According to PBEsol, trigonal Mn<sub>3</sub>Fe<sub>2</sub>Pd (No. 156) (remark: not the ground state; doubtful) has a lowest optical phonon at the zone centre (negative if imaginary) of 77.07 cm⁻¹.
According to LDA, tetragonal Ti<sub>2</sub>ZrCo<sub>3</sub> (No. 123) has a lowest optical phonon at the zone centre (negative if imaginary) of 90.00 cm⁻¹.
According to PET-OMat-S (machine-learned potential), hexagonal K<sub>2</sub>WF<sub>6</sub> (No. 189) has a lowest optical phonon at the zone centre (negative if imaginary) of -327.7 cm⁻¹.
At the WC level, tetragonal LiHg<sub>2</sub>GaSe<sub>4</sub> (No. 82) shows a lowest optical phonon at the zone centre (negative if imaginary) of 26.32 cm⁻¹.